Within DFT (r2SCAN), Ba2SbAsO6 (space group No. 8) is found to have an average distance from the As site to its 6 nearest neighbors of 2.234 Å.
As8SeS5Te6 (space group No. 6) was studied in r²SCAN+D3(BJ), where its average distance from the As site to its 6 nearest neighbors equals 2.774 Å.
AsCl5 (space group P21/c) was studied in r²SCAN+D3(BJ), where its average distance from the As site to its 6 nearest neighbors equals 2.398 Å.